DFT results

4H-SiC, In at the C position, 4H polytype, C(h) site, q = -1, no phonon-carrier scattering, directionally averaged; HSE06 (partly with r2SCAN force constants) + T-matrix and Boltzmann transport (remark: the same calculation in r2SCAN missed its lab check on dopants that give free carriers; the defect's scattering is probably a little low; from a small supercell, whose images affect the defect strongly); defect concentration nd that lowers κL by 10% at 300 K: 1.2e+18 per cm³; defect concentration nd that lowers κL by 50% at 300 K: 3e+19 per cm³
beta-MoSi2 (space group P6222), Se on Si's site; r2SCAN with HSE06 band edges (remark: this method missed its lab check); lowest thermodynamically stable charge state: 0.00 e
2H Cu₃Al martensite, a < b setting; DFT (r2SCAN) (remark: not checked against measurements); Al s-state weight in the summed PDOS at EF: 7 %; Al p-state weight in the summed PDOS at EF: 34 %; Cu s-state weight in the summed PDOS at EF: 15 %; Cu p-state weight in the summed PDOS at EF: 14 %; Cu d contribution to the projected density of states at the Fermi level: 29 %
H interstitial at the Σ5 (310)[001] symmetric tilt GB of CsCl-structured NiAl, solute concentration per unit boundary area: 1.29 nm⁻²; DFT (r2SCAN); minimum H-Ni distance: 1.65 Å; increase in normal expansion over the pure, solute-free grain boundary: 0.03 Å
single Zr-for-N substitution in a free-standing monolayer of beta-ZrNCl; hybrid DFT (HSE06) (remark: the same atoms are lower as another defect; such values missed their lab check); ε(+2/+1) − Ev: 1.52 eV; Ec − ε(+2/+1): 1.37 eV; absolute (+2/+1) transition level (vacuum level = 0): -5.91 eV
t-phase Hf₀.₅Zr₀.₅O₂ (space group P42/nmc) with 6.25 cation% La and 6.25 cation% Ta, fully relaxed, single Hf₁₄Zr₁₄La₂Ta₂O₆₄ SQS; r2SCAN+rVV10 (remark: not checked against measurements); ε∞ (mean): 4.94
isolated slab with 8 metal-atom layers built from bulk ferroelectric Pca21 ZrO₂ in the (011) orientation, c-axis polarization, 3 HF added to each side of the slab, in-plane cell area 38 Å²; one-shot HSE06 on r2SCAN+rVV10 orbitals and geometries (remark: not checked against measurements); energy of the parent bulk crystal relative to the bulk monoclinic (P21/c) phase: 62.4 meV per cation
Si(100)-2×1 with the dangling bond of every dimer atom saturated by one F, etch step (*Si)2(*SiF)Si• + NF3(g) → (*Si)2(*SiF)SiF + NF2(g) (the dangling bond taking F from NF3), supercell cross-section 1.18 nm²; r2SCAN+rVV10 (remark: not checked against measurements); ΔE_ads prior to reaction (< 0 when bound): -0.27 eV; energy of reaction for infinitely separated reactants and products: -3.15 eV; adsorbed product complex energy with respect to the isolated reactants: -3.30 eV; desorption energy of the gas-phase product: 0.15 eV
gas-phase ion-pair formation e⁻ + Zn(OEt)2 → Zn(OEt)⁻ + OEt⁺ (rearranged) + e⁻; ωB97M-V//ωB97X-D3(BJ) (remark: not checked against measurements); thermochemical threshold at 0 K: 8.07 eV
gas-phase dissociation InCl2(OtBu)⁻ → InCl2⁻ + OtBu; ωB97M-V//ωB97X-D3(BJ) (remark: not checked against measurements); E_diss at 0 K: 1.81 eV
Sr₁₀Al₄Si₆O (space group Immm), r²SCAN geometry, a < b < c setting; r2SCAN + Boltzmann transport with a constant mean free path (remark: this method missed its lab check; the mean Hall coefficient's sign depends on the scattering that is assumed; so anisotropic that a polycrystal's value can lie far from the mean; numerically unsure, as it hardly conducts in one direction); low-field Hall coefficient R0 for H ∥ a at T = 295 K: 435 ×10⁻¹⁰ m³/C; 295 K ordinary Hall coeff. (low field, B along b, − for electrons, + for holes): 2.30 ×10⁻¹⁰ m³/C; ordinary Hall coefficient R0 in the low-field limit (T = 295 K, H ∥ c, negative for electrons): 10.4 ×10⁻¹⁰ m³/C; 295 K ordinary Hall coeff. (low field, avg. over directions, − for electrons, + for holes): 149 ×10⁻¹⁰ m³/C
TiBr₄ + HI → TiBr₃I + HBr (gas-phase protonolysis); CCSD(T)//ωB97X-D3(BJ) (remark: the same calculation in ωB97M-V missed its lab check on activation energies; its basis overbinds saddles with such heavy atoms, so the barrier is probably too low); enthalpy of the singlet transition state relative to the separated reactants at 298 K: 63.0 kJ mol⁻¹
aqueous [Mg(C6H5O7)(H2O)3]⁻, octahedral, singlet, ligand bound by 1 alcohol OH and 2 carboxyl O, protonated at coordinated alcohol O; ligand, in any protonation state: citrate; ωB97M-V/SMD//B3LYP-D4 with no outer waters; E(HOMO): -9.534 eV; LUMO level (possibly a diffuse orbital): 0.547 eV; implicit solvation energy: -507.9 kJ mol⁻¹; electric dipole moment with respect to the center of mass: 26.08 D
alpha-quartz SiO₂, Al–F defect pair (Al_{Si}–F_{O}), q = -1, S = 1/2, approximately C1 symmetry; PBEsol on HSE06 geometries (remark: this charge is never the stable one); net spin magnetization summed over all Al sites: 0.04 electrons; net spin magnetization summed over all F sites: 0.14 electrons; net spin magnetization summed over all O sites: 0.28 electrons; net spin magnetization summed over all Si sites: 0.53 electrons
Ru (101̄1) (space group P6₃/mmc), slab t = 16.4 Å, (1×1) relaxed, layer spacing at cut d = 1.71 Å, Ru site 2.26 Å below top atom; DFT (r2SCAN); vertical shift from the bulk lattice site (positive towards the vacuum): 0.03 Å; displacement parallel to the surface from the ideal bulk site: 0.00 Å; QTAIM atomic charge: 0.06 e; shortest Ru-Ru interatomic distance: 2.521 Å
β-Si₃N₄(0001) with NH₂ and NH coverages of 6.0 and 6.0 nm⁻², etch step (*N)2(*NH)SnF + HF(g) + H2O(g) → (*N)2SnF2···*NH2 + H2O(g) (HF adding across the Sn-N back bond (to *NH), with H2O as the proton's relay; Sn in place of the reacting Si atom), supercell cross-section 1.50 nm²; HSE06-D3(BJ)//r2SCAN+rVV10 with a CCSD(T) cluster correction (remark: not checked against measurements); pre-reaction coadsorption energy of the two molecules (negative values indicate binding): -1.19 eV; energy of reaction for infinitely separated reactants and products: -1.02 eV; adsorbed product complex energy with respect to the isolated reactants: -1.47 eV; desorption energy of the gas-phase product: 0.44 eV